DFT results

TaRuCoGa (P4̄3m, #215) / r²SCAN (remark: doubtful: it includes the strain energy of another functional's geometry) / energy relative to the F-43m order: -38.54 meV/atom
In₂FeCo₉N₃ (P3̄m1, #164) / r²SCAN / formation energy: -0.04 eV/atom
CF₄ (tetrafluoromethane) (Cmc2₁, #36), external pressure of 1 GPa / r2SCAN+rVV10 / mean electron effective mass: 0.66 m_e
Mg₂GeTe₄ (I4̄2m, #121) / WC / formation energy: -0.40 eV/atom
Ca₃Mg (Cmcm, #63) / r²SCAN / formation energy: -0.01 eV/atom
Cr2TaNbC4 (Imma), Imma order with 46% unlike pairs / optPBE-vdW / net magnetic moment: 0.40 μB/atom
Li3GaN2 (Ia-3) / HSE06 / calculated band gap: 3.76 eV; vs measured: optical gap 4.15 eV (Li3AlN2 type, 298 K, optical absorbance and photoacoustic)
BaCaRh4In2 (P2/m), +1.2% biaxial strain in the (001) plane / r²SCAN / lattice constant a: 6.019 Å / lattice constant b: 4.673 Å / lattice constant c: 7.385 Å / density: 6.870 g/cm³ / mean distance to the nearest neighbour: 2.714 Å / shortest distance from In to its first shell of neighbours: 2.676 Å